DFT results

| formula | space group | system | functional | remark | result |
|---|---|---|---|---|---|
| Ni2Ge(BO3)2 | R-3 | (0001)-oriented surface, terminated by a half-occupied layer of Ge over BO3 | r²SCAN+U+rVV10 | - | offset of the empty surface band minimum below the bulk CBM 0.50 eV; directionally averaged tensile surface stress 0.7 N/m |
| In0.25Sb1.75S3 | Pnma | random substitutional alloy | HSE06 | The cell didn't keep the structure that is given, since its atoms moved up to 1.0 Å from their sites, so its values are those of a distorted form | computed band gap Eg 2.09 eV |